Computed values

According to r²SCAN, a nickel dopant on an aluminum site (Ni_Al) in PtAl2 (Fm-3m, No. 225) (remark: not checked against measurements) has a dissolution energy of Ni with elemental bulk Ni and Al as reference states of 1.52 eV.
According to r²SCAN+rVV10, the reaction CH3Cl(g) → CH3* + Cl* (dissociative adsorption; CH3 goes to the C atom and Cl to the Si atom) at two bonded surface atoms (bare Si and bare C) on otherwise H-covered 4H-SiC(11-20) (1.07 nm² cell) (remark: its k-points omit Γ, so the gap may be too wide) has an energy of the slab's highest occupied state with respect to vacuum prior to reaction of -5.05 eV and an E_LUMO − E_vac of the slab before reaction of -3.04 eV.